Calculated properties

InGaZnO4 quenched into the amorphous state at 270 K ps⁻¹, H atom (neighbours Zn at 1.67 Å (which has 4 O), Zn at 1.71 Å (4 O); nearest O at 2.46 and 2.60 Å) at interstitial H (charge -1; as H on metal; nearest metals Zn at 1.7 Å, Zn at 1.7 Å, Zn at 2.4 Å, Zn at 2.5 Å and Zn at 3.0 Å) by DFT-r2SCAN (remark: such values missed their lab check, which had only other elements; a learned potential made the glass; usually not the lowest form at this charge; the sign means little, as η is near 1) → quadrupole coupling C_Q of ²H -0.036 MHz, field-gradient asymmetry η 0.92